DFT results

Within r2SCAN+rVV10, trigonal CaMg$_2$Sb$_2$(0001) covered by trigonal SrZn$_2$P$_2$(0001) is found to have a work of separation of 0.86 J/m^2, a shortest film–substrate distance of 2.68 Å and an interfacial dipole energy of 0.61 eV.